Simulation summary

Calculations on Si substituting for Se in cinnabar-type HgSe (P3221) (1 in 12) with rVV10 yield a substitutional energy of 2.0 eV. With PBEsol, we obtain for phosphorus substituting for oxygen (P_O) (site 3 of 7) in Ge1 La2 O9 Zr2 (#12) (1 in every 18 substituted) a substitutional energy of 5.5 eV. With SOGGA, we obtain for C substituting for N (next to 3 Hf and 3 Mo) in HfZrMoN3 (P63mc) (1 in 24) (remark: doubtful: it includes the strain energy of another functional's geometry) a substitutional energy of 0.9 eV. With r²SCAN+SOC, we obtain for indium substituting for gallium (In_Ga) (site 1 of 2) in Ga2 Ge3 N8 Zn3 (#35) (1 in every 4 substituted) (remark: doubtful: it includes the strain energy of another functional's geometry) a substitutional energy of 1.6 eV. Calculations on zinc substituting for aluminum (Zn_Al) (next to 3 P and 1 Sb) in Al5 As1 P1 Sb3 (#160) (1 in every 20 substituted) with LDA (remark: doubtful: it includes the strain energy of another functional's geometry) yield a substitutional energy of 0.7 eV. Calculations on silver substituting for titanium (Ag_Ti) in C2 Nb2 Ti1 (#15) (1 in every 6 substituted) with OFR2 (remark: doubtful: it includes the strain energy of another functional's geometry) yield a substitutional energy of 4.1 eV. Calculations on nickel substituting for iridium (Ni_Ir) in D019 MoIr3 (1 in every 18 substituted) with HSE06 (remark: doubtful: it includes the strain energy of another functional's geometry) yield a substitutional energy of 0.8 eV. With SOGGA11, we obtain for lead substituting for ruthenium (Pb_Ru) in Ru1 Sn2 (#140) (1 in every 8 substituted) (remark: doubtful: it includes the strain energy of another functional's geometry) a substitutional energy of 1.5 eV. Calculations on zinc substituting for cobalt (Zn_Co) in Co2 Hf1 Si2 (#139) (1 in every 10 substituted) with PBEsol yield a substitutional energy of 1.7 eV. Calculations on phosphorus substituting for arsenic (P_As) (4-fold site) in As2 Co1 La1 Ni1 (#67) (1 in every 12 substituted) with PBEsol yield a substitutional energy of -0.6 eV. Calculations on copper substituting for platinum (Cu_Pt) (site 3 of 3) in Pt5 Rh1 (#123) (1 in every 45 substituted) with HSE06 yield a substitutional energy of -0.5 eV. With r²SCAN+SOC, we obtain for gold substituting for copper (Au_Cu) in Al3 Cu2 Pd1 Zr3 (#189) (1 in every 12 substituted) (remark: doubtful: it includes the strain energy of another functional's geometry) a substitutional energy of -0.8 eV. With r2SCAN, we obtain for V substituting for Mo (site 6 of 7) in Ti3Mo13 (Amm2) (1 in 26) a substitutional energy of 0.0 eV. Calculations on Lu substituting for Mg in MgSiO3 post-perovskite (Cmcm) (1 in 6) with PET-OMat-S (machine-learned potential) yield a substitutional energy of -0.1 eV. Calculations on sulfur substituting for oxygen (S_O) in Ba2 Ge2 O1 Y2 (#139) (1 in every 5 substituted) with PBEsol yield a substitutional energy of 2.9 eV. With BEEF-vdW, we obtain for selenium substituting for phosphorus (Se_P) in Ce1 P2 Ru2 (#139) (1 in every 10 substituted) a substitutional energy of 1.4 eV. Calculations on gold substituting for rhodium (Au_Rh) (site 2 of 3) in As3 Mg1 Rh4 Sr2 (#21) (1 in every 12 substituted) with HSE06 (remark: doubtful: it includes the strain energy of another functional's geometry) yield a substitutional energy of 1.6 eV. With LDA, we obtain for bismuth substituting for tin (Bi_Sn) in ordered Sn0.125Si0.375Ge0.5 (#42) (1 in every 4 substituted) (remark: doubtful: it includes the strain energy of another functional's geometry) a substitutional energy of 0.9 eV. Calculations on cesium substituting for radium (Cs_Ra) in NaCl-type RaO (1 in every 16 substituted) with MS-B86bl (remark: doubtful: it includes the strain energy of another functional's geometry) yield a substitutional energy of 3.2 eV. Calculations on cobalt substituting for mercury (Co_Hg) in hexagonal HgO (1 in every 12 substituted) with LDA (remark: doubtful: it includes the strain energy of another functional's geometry) yield a substitutional energy of 0.2 eV. Calculations on gallium substituting for zinc (Ga_Zn) (next to 6 La and 3 Mg) in La1 Mg1 Zn1 (#157) (1 in every 9 substituted) with HSE06 yield a substitutional energy of -0.9 eV. With r²SCAN+rVV10, we obtain for silicon substituting for chromium (Si_Cr) (6-fold site) in C14 TiCr2 (#194) (1 in every 24 substituted) a substitutional energy of -1.9 eV. With PBEsol, we obtain for indium substituting for tin (In_Sn) in Ba3 N1 Sn1 (#221) (1 in every 8 substituted) a substitutional energy of 0.8 eV. Calculations on antimony substituting for iridium (Sb_Ir) in Ir1 O1 Ti3 (#140) (1 in every 8 substituted) with PBEsol yield a substitutional energy of 0.9 eV. Calculations on molybdenum substituting for titanium (Mo_Ti) (6-fold site) in Ni1 Ti2 (#227) (1 in every 16 substituted) with SevenNet-l3i5 (machine-learned potential) yield a substitutional energy of 0.4 eV. With PBEsol, we obtain for V substituting for W in Nb3WMo4 (P4/mmm) (1 in 4) a substitutional energy of 0.0 eV. Calculations on gallium substituting for germanium (Ga_Ge) in As3 Ge3 La10 (#189) (1 in every 6 substituted) with SOGGA (remark: doubtful: it includes the strain energy of another functional's geometry) yield a substitutional energy of 1.0 eV. With PET-OMat-S (machine-learned potential), we obtain for arsenic substituting for iridium (As_Ir) in CsCl-type IrAl (1 in every 16 substituted) a substitutional energy of 3.6 eV. With r2SCAN, we obtain for Ge substituting for C (site 3 of 3) in Ti8C4O3 (C2/m) (1 in 8) a substitutional energy of 4.2 eV. With HSE06, we obtain for zinc substituting for silicon (Zn_Si) in Hf1 Si1 W1 (#62) (1 in every 8 substituted) a substitutional energy of 1.6 eV. Calculations on As substituting for Se (site 1 of 5) in HfSSe (P1) (1 in 10) with r²SCAN+D3(BJ)-ATM (remark: doubtful: it includes the strain energy of another functional's geometry) yield a substitutional energy of 2.4 eV. Calculations on Cd substituting for In in Mg4Pt2InAl (P-6m2) (1 in 4) with vdW-DF (remark: doubtful: it includes the strain energy of another functional's geometry) yield a substitutional energy of 0.2 eV.